DFT results

HSE06 gives a Si–vacancy defect pair (Si_{La}–V_{La}) in hexagonal lanthanum oxide (No. 164) (charge -1, spin 1/2, about C1 symmetry, nucleus: La with 7 O at 2.35 to 2.67 Å, 2.49 Å from the atom with the most spin, mean of 2 alike) (remark: this charge is never the stable one; the isotropic part lacks core polarization) a ¹³⁹La A-tensor principal component (smallest in magnitude) of -26.1 MHz, an intermediate-magnitude principal value of the ¹³⁹La hyperfine tensor of -30.9 MHz and an eigenvalue of the ¹³⁹La hyperfine interaction tensor with the largest absolute value of -32.4 MHz. HSE06 predicts that a La–La defect pair (La_{Zr}–La_{Zr}) in ordered Hf₀.₅Zr₀.₅O₂ (No. 7) (polar orthorhombic phase, Hf and Zr in alternate (001) planes, charge -1, spin 1/2, about C1 symmetry, nucleus: La with 8 O at 2.30 to 2.85 Å, part of the defect, 2.3 Å from the atom with the most spin) (remark: this charge is never the stable one; the isotropic part lacks core polarization) has a ¹³⁹La A-tensor principal component (smallest in magnitude) of 55.9 MHz, an intermediate-magnitude principal value of the ¹³⁹La hyperfine tensor of 56.5 MHz and an eigenvalue of the ¹³⁹La hyperfine interaction tensor with the largest absolute value of 214 MHz.